Calculated properties

an NbOI2-type monolayer of TiOF2, relaxed from a polar start by r²SCAN+rVV10 (remark: this method missed its lab check; the polar form is unstable; another form is lower than the polar one) → polar displacement of the metals along the metal-oxygen chain axis 0.183 Å
NbOI2-type HfOI2 monolayer, energy-minimized from a polar starting model by r²SCAN+rVV10 (remark: this method missed its lab check; it has no polar well) → polar displacement of the metals along the metal-oxygen chain axis 0.000 Å
an NbOI2-type monolayer of HfOCl2, relaxed from a polar start by GGA-PBEsol (remark: the same calculation in r2SCAN+rVV10 missed its lab check; it has no polar well) → polar displacement of the metals along the metal-oxygen chain axis 0.000 Å